Computed values

the Bethe-Salpeter equation (on r²SCAN's bands) gives PbGe12Si11O48 [C2] (gap: G0W0) a S<sub>1</sub> exciton binding energy (BSE) of 2.082 eV and a singlet–triplet energy gap ΔE<sub>ST</sub> of 475.7 meV. the Bethe-Salpeter equation (on r²SCAN's bands) predicts that Cs<sub>4</sub>ZnSe<sub>3</sub> [P2<sub>1</sub>/m, monoclinic] has a S<sub>1</sub> exciton binding energy (BSE) of 0.462 eV, an energy separation from S<sub>1</sub> to the first bright excitonic state of 212 meV, an energy difference ΔE between the first non-dark singlet state and the lowest singlet state of 212 meV, a total oscillator strength of the lowest bright exciton of 0.55 per nm³, an oscillator strength f of the lowest-energy bright exciton, maximized over light polarization of 1.6 per nm³ and a singlet–triplet energy gap ΔE<sub>ST</sub> of 63.8 meV. the Bethe-Salpeter equation (on r²SCAN's bands) predicts that Al8O7Cl8 [Cmm2] (gap: HSE06) has a S<sub>1</sub> exciton binding energy (BSE) of 0.958 eV, a total oscillator strength of the lowest bright exciton of 1.32 per nm³, an oscillator strength f of the lowest-energy bright exciton, maximized over light polarization of 3.9 per nm³ and a singlet–triplet energy gap ΔE<sub>ST</sub> of 1381.1 meV. the Bethe-Salpeter equation (on r²SCAN's bands) predicts that LiBa<sub>2</sub>AgTe<sub>2</sub>F<sub>2</sub> [P-4m2, tetragonal] has a S<sub>1</sub> exciton binding energy (BSE) of 0.187 eV, an energy separation from S<sub>1</sub> to the first bright excitonic state of 0.000 meV, an energy difference ΔE between the first non-dark singlet state and the lowest singlet state of 0.000 meV, a total oscillator strength of the lowest bright exciton of 0.85 per nm³, an oscillator strength f of the lowest-energy bright exciton, maximized over light polarization of 1.3 per nm³ and a singlet–triplet energy gap ΔE<sub>ST</sub> of 31.8 meV.